DFT results

crystal & space group & system & theory & remark & result \\
\hline
Zn5Se2Te3 & R3m & +2% biaxial strain in the (10-10) plane & SevenNet-0+D3(BJ) (machine-learned potential) & - & strain energy 4.651 meV per atom; mean in-plane stress σ∥ (positive = tensile) 1.431 GPa \\
Al3Cu3AgPt5 & P2/m, monoclinic & ε_biax = -3% in the (100) plane & MACE-MPA-0 (machine-learned potential) & - & strain energy 23.51 meV per atom; mean in-plane stress σ∥ (positive = tensile) -8.799 GPa \\
BaS & P63/mmc & +0.8% uniaxial strain along [1-100] & PBEsol & - & strain energy 0.304 meV per atom; uniaxial tensile stress (negative in compression) 0.424 GPa \\
Cd4S3Se & P3m1, trigonal & ε_biax = -1.5% in the (0001) plane & Stillinger-Weber (force field) & - & strain energy 4.810 meV per atom; mean in-plane stress σ∥ (positive = tensile) -2.058 GPa \\
AlGaO3 & R32, rhombohedral & sheared by +1.5% between the [11-20] and [1-100] axes & PET-OMat-S (machine-learned potential) & - & strain energy 0.819 meV per atom; σ_shear 1.842 GPa \\
cubic WC & - & (110)-plane biaxial strain: -1.5%, cell clamped out of plane & MACE-MPA-0 (machine-learned potential) & - & strain energy 12.69 meV per atom; mean in-plane stress σ∥ (positive = tensile) -14.50 GPa \\
ZnCdLi2P2 & R3m, rhombohedral & (0001)-plane biaxial strain: +2%, cell clamped out of plane & PET-OMAD-S (machine-learned potential) & - & strain energy 6.093 meV per atom; mean in-plane stress σ∥ (positive = tensile) 2.759 GPa \\
NiPdPt2Fe2 & Cm, monoclinic & ε_[100] = +2.4%, uniaxial & EAM (force field) & - & strain energy 2.116 meV per atom; uniaxial tensile stress (negative in compression) 2.349 GPa \\
orthorhombic MgGeN2 & Pna21 & +3% uniaxial strain along [010], other dimensions held & PET-OMat-S (machine-learned potential) & - & strain energy 8.152 meV per atom; uniaxial tensile stress (negative in compression) 6.983 GPa \\
Ga7InP8 & P3m1, trigonal & ε_biax = +3% in the (0001) plane & GFN1-xTB (tight binding) & - & strain energy 18.43 meV per atom; mean in-plane stress σ∥ (positive = tensile) 4.081 GPa \\
Fe2Pt3Ni3 & C2/m & -1% biaxial strain in the (001) plane & MACE-MPA-0 (machine-learned potential) & - & strain energy 2.916 meV per atom; mean in-plane stress σ∥ (positive = tensile) -3.555 GPa \\
Bi4Cd4CaSr & P2/m, monoclinic & ε_biax = +1.5% in the (001) plane & PBEsol & - & strain energy 2.276 meV per atom; mean in-plane stress σ∥ (positive = tensile) 0.904 GPa \\
SnSiO4 & Cmmm & +0.75% biaxial strain in the (001) plane & PBEsol & - & strain energy 1.240 meV per atom; mean in-plane stress σ∥ (positive = tensile) 3.012 GPa \\
Y2Si2O7 & P21/m, monoclinic & ε_[100] = +2%, uniaxial & PET-OMat-S (machine-learned potential) & - & strain energy 1.882 meV per atom; uniaxial tensile stress (negative in compression) 2.319 GPa \\
CdHgSe2 & P-4m2 & -4.5% biaxial strain in the (001) plane, other dimensions held & PBE & doubtful & strain energy 41.07 meV per atom \\
Mo2WN3 & Cmc21, orthorhombic & (001)-plane biaxial strain: +1.5%, cell clamped out of plane & PET-OMAD-S (machine-learned potential) & - & strain energy 10.29 meV per atom; mean in-plane stress σ∥ (positive = tensile) 10.86 GPa \\
GaZnYO4 & R3m, rhombohedral & ε_biax = +1.6% in the (10-10) plane & PBE & - & strain energy 4.595 meV per atom; mean in-plane stress σ∥ (positive = tensile) 3.513 GPa \\
WTiGe & P-62m, hexagonal & ε_biax = -1% in the (11-20) plane & MACE-MPA-0 (machine-learned potential) & - & strain energy 2.879 meV per atom; mean in-plane stress σ∥ (positive = tensile) -2.965 GPa \\
VWN2 & P63/mmc, hexagonal & +3.6% uniaxial deformation along [11-20], cell otherwise fixed & MACE-MPA-0 (machine-learned potential) & - & strain energy 20.56 meV per atom; uniaxial tensile stress (negative in compression) 18.11 GPa \\
Cd3Hg3Zn2Se8 & Cmm2 & +0.8% biaxial strain in the (001) plane & PBEsol & - & strain energy 0.447 meV per atom; mean in-plane stress σ∥ (positive = tensile) 0.336 GPa \\
Ni3CoFe4 & I4/mmm, tetragonal & ε_[001] = +1.5%, uniaxial & SevenNet-0 (machine-learned potential) & - & strain energy 0.752 meV per atom; uniaxial tensile stress (negative in compression) 1.466 GPa \\
Ba2MnVSb4 & I-4m2 & +3% biaxial strain in the (001) plane, other dimensions held & MACE-MPA-0 (machine-learned potential) & not the ground state & strain energy 14.54 meV per atom; mean in-plane stress σ∥ (positive = tensile) 2.361 GPa \\
Ge3Sn & C2/m, monoclinic & sheared by +3% between the [001] and [010] axes & GFN1-xTB (tight binding) & - & strain energy 2.098 meV per atom; σ_shear 0.795 GPa \\
SiC7 & P-43m & -1% biaxial strain in the (001) plane & non-SCC DFTB+LJ (tight binding) & - & strain energy 3.567 meV per atom; mean in-plane stress σ∥ (positive = tensile) -7.999 GPa \\
Ba3ZrSn2O9 & Cmmm & -2.25% biaxial strain in the (001) plane & rigid-ion Morse (force field) & - & strain energy 16.47 meV per atom; mean in-plane stress σ∥ (positive = tensile) -8.626 GPa \\
PbSnSeTe & P4/mmm & +3% biaxial strain in the (001) plane, other dimensions held & SCAN & - & strain energy 20.00 meV per atom; mean in-plane stress σ∥ (positive = tensile) 3.217 GPa \\
Sn2Ge5Si & P3m1, trigonal & (0001)-plane biaxial strain: -2.4%, cell clamped out of plane & SevenNet-l3i5 (machine-learned potential) & - & strain energy 11.72 meV per atom; mean in-plane stress σ∥ (positive = tensile) -3.191 GPa \\
alpha-Ti & P63/mmc, hexagonal & ε_[0001] = +0.75%, uniaxial & EAM (force field) & - & strain energy 0.425 meV per atom; uniaxial tensile stress (negative in compression) 1.011 GPa \\
ZnGeN2 & R3m, rhombohedral & ε_biax = -0.8% in the (0001) plane & PET-MAD-S 1.6 (machine-learned potential) & - & strain energy 1.768 meV per atom; mean in-plane stress σ∥ (positive = tensile) -3.123 GPa \\
NbZrPb2O6 & P4mm, tetragonal & ε_biax = +2.4% in the (001) plane & r2SCAN & doubtful & strain energy 10.98 meV per atom \\
In4Al2As5Sb & Cm & +2% biaxial strain in the (100) plane & PET-OMAD-S (machine-learned potential) & - & strain energy 7.103 meV per atom; mean in-plane stress σ∥ (positive = tensile) 2.045 GPa \\
ilmenite KSbO3 & - & sheared by +6.75% between the [0001] and [11-20] axes & MACE-MPA-0 (machine-learned potential) & - & strain energy 5.276 meV per atom; σ_shear 1.590 GPa \\